Compound	Space group	System	Theory	Computed maximum gap around the Fermi energy [eV]	Computed E_gap (HOMO-LUMO) [eV]
Ga3AlP4	C2221	In substituting for Ga (site 1 of 2), 1 in 12	MVS	2.125	2.125